Computed values

1. Ca-doped wurtzite ZnO with Ca on 41.7% of cation sites, stress-free, one quasi-random Zn28Ca20O48 cell, uniform polarization reversal through the layered hexagonal structure: r2SCAN+rVV10 (remark: this method missed its lab check; real films switch at far lower fields) intrinsic coercive field from the maximum slope of the switching path, forward 4.5 MV/cm, backward-switching intrinsic E_c, from the steepest gradient of the energy–polarization path 7.9 MV/cm
2. substitutional C on an Si site at the coincidence interface between tetragonal WSi2(110) and Si-terminated cubic 3C-SiC(111), one solute atom per 0.71 nm², matched at 4:9 surface cells, rotated by 0.2°, SiC strained by -1.7% and -2.5%: r2SCAN (remark: this method missed its lab check; an idealized interface, with no sites tried inside the SiC; a lower, rearranged form isn't counted; includes a transfer of charge that parted faces wouldn't have) ΔW_sep per solute atom (Rice-Wang), solute on the SiC fracture surface, negative for embrittlement -0.55 eV, change in Griffith work of interfacial separation due to the solute, per unit area, solute on the SiC free surface after cleavage -0.12 J/m^2
3. clean Ru(10-10) single-crystal surface, ordered monolayer of the phosphonic acid C4H11O3P (R-PO(OH)2 → RPO3H* + ½ H2, R = butyl), 4.36 molecules per nm², 1 per cell: optB88-vdW on rev-vdW-DF2 geometries (remark: not checked against measurements) grafting energy per molecule from the vapour onto the ungrafted surface (favourable when negative) -2.90 eV
4. 6-layer WSe2 (stacking AbA, CaC, AbA, BcB, AbA, BcB), sites lettered from the bottom, anions in capitals: HSE06 on r2SCAN+rVV10 geometries (remark: not checked against measurements) CBM weight on layer 5 from the bottom 11 %, CBM weight on layer 6 from the bottom 3 %